Computed values

At the r2SCAN level, monoclinic Zr2As2O12S in Cc, #9 shows a hole band mass in a direction inclined at 3° to [001] of 3.3 m_0, a hole effective mass along b of 8.2 m_0 and a valence-band hole effective mass at an angle of 3° to the reciprocal axis a* of 38 m_0.

At the r2SCAN+rVV10 level, C10H8Br2CdN2 in Pban shows a hole effective mass along the c axis of 0.42 m_0.

At the r2SCAN+rVV10 level, monoclinic LiBC2O4F2·2H2O in P2_1/c, #14 shows a hole effective mass along the c axis of 8.5 m_0 and a hole effective mass along b of 21 m_0.

According to r2SCAN+U+rVV10, triclinic C16H20MnN2O18 in P-1, #2 has a hole effective mass along the c axis of 8.4 m_0.

According to r2SCAN+rVV10, orthorhombic BiAgFr2 in Cmcm, #63 has a hole effective mass along a of 1.4 m_0, a hole effective mass along the c axis of 2.2 m_0 and a hole effective mass along b of 3.2 m_0.

At the r2SCAN+rVV10 level, monoclinic MnCe2Rb2Se6 in C2/m, #12 shows a hole effective mass along b of 10 m_0 and a hole effective mass at 12° from the a axis of 15 m_0.

At the r2SCAN+rVV10 level, C8H16Cl2N2OPtS in P-1 shows a hole effective mass at 9° from the a axis of 4.7 m_0 and a hole effective mass mh* at 8° to the [01−1] axis of 16 m_0.

At the r2SCAN+rVV10 level, triclinic C6H6As2Cl4N2 in P-1, #2 shows a [10−1] hole mass of 1.9 m_0.

According to r2SCAN+rVV10, monoclinic SnBaSiS4 in P2_1/m, #11 has a hole effective mass at 6° from the a axis of 0.47 m_0, a hole effective mass along b of 3.4 m_0 and an effective hole mass along a direction tilted 6° from the normal to the a–b plane of 3.8 m_0.

At the r2SCAN level, orthorhombic GaScS3 in Pnma, #62 shows a hole effective mass along b of 0.57 m_0, a hole effective mass along a of 3.5 m_0 and a hole effective mass along the c axis of 5.2 m_0.

At the r2SCAN level, olivine-type Mg2GeS4 shows a hole effective mass along b of 1.0 m_0, a hole effective mass along a of 1.4 m_0 and a hole effective mass along the c axis of 2.4 m_0.

According to r2SCAN+rVV10, monoclinic CdRb2P2S6 in P2_1/c, #14 has a hole effective mass at 11° from the a axis of 1.6 m_0, a hole effective mass along b of 2.2 m_0 and an effective hole mass along a direction tilted 11° from the normal to the a–b plane of 5.3 m_0.

At the r2SCAN+rVV10 level, rhombohedral ordered Ba0.5Ca0.5Se in R3m, #160 shows a mh* (ab plane) of 1.1 m_0 and a hole effective mass along the c axis of 0.24 m_0.

At the r2SCAN+U level, rhombohedral MnSrF6 in R-3, #148 shows a mh* (ab plane) of 6.5 m_0 and a hole effective mass along the c axis of 6.2 m_0.

According to r2SCAN+rVV10, monoclinic C10H8N4O2 in P2_1/c, #14 has a hole effective mass mh* at 11° to the [10−1] axis of 2.1 m_0 and a hole effective mass mh* at 6° to the [101] axis of 9.0 m_0.

According to r2SCAN+rVV10, monoclinic Y2AgKBr8 in P2/m, #10 has a hole effective mass mh* at 3° to the [101] axis of 0.90 m_0, a [10−1] hole mass of 32 m_0 and a hole effective mass along b of 35 m_0.

At the r2SCAN+rVV10 level, trigonal ScCaKBr6 in P-31c, #163 shows a mh* (ab plane) of 16 m_0 and a hole effective mass along the c axis of 1.6 m_0.

According to r2SCAN+rVV10, monoclinic Sr4GeI4 in C2/m, #12 has a hole effective mass along b of 0.33 m_0, a hole effective mass at 8° from the a axis of 16 m_0 and an effective hole mass along a direction tilted 8° from the normal to the a–b plane of 28 m_0.

According to r2SCAN+rVV10, monoclinic YSmBr3 in C2/m, #12 has a hole effective mass along b of 1.6 m_0 and a hole effective mass along a of 3.6 m_0.

At the r2SCAN+U level, monoclinic RhCoYb2O6 in C2/m, #12 shows a valence-band hole effective mass at an angle of 6° to the reciprocal axis a* of 2.6 m_0, a hole effective mass along b of 6.6 m_0 and a hole band mass in a direction inclined at 6° to [001] of 14 m_0.

According to r2SCAN+rVV10, tetragonal ordered Cs0.5Rb0.5H in P4/mmm, #123 has a mh* (ab plane) of 0.68 m_0 and a hole effective mass along the c axis of 1.3 m_0.

According to r2SCAN+rVV10, rhombohedral KFeC6O3N3 in R-3, #148 has a mh* (ab plane) of 22 m_0 and a hole effective mass along the c axis of 36 m_0.

At the r2SCAN level, Mg3TeO6 in R3 shows a mh* (ab plane) of 7.2 m_0 and a hole effective mass along the c axis of 6.6 m_0.

At the r2SCAN level, monoclinic AlY4SiO8N in P2_1/c, #14 shows a hole effective mass at 4° from the a axis of 1.6 m_0, an effective hole mass along a direction tilted 4° from the normal to the a–b plane of 24 m_0 and a hole effective mass along b of 42 m_0.